Computed values

* Li5HF4 (#166), (0001) plane strained biaxially by +1.5%: DD-RSH-CAM (remark: doubtful: the k-mesh, or the interpolation on it, may be too coarse) calculated Eg 9.1 eV
* YAu3Si2 (#191): HSE06 hybrid DFT incompressibility 117 GPa